r2SCAN+rVV10 shifted to the HSE06 gap run on spinel MgSc₂Te₄ finished: direct optical absorption coefficient α at λ = 589 nm = 3.0 per μm, ideal solar cell efficiency η (thickness L = 0.5 μm, direct absorption) = 18.3 %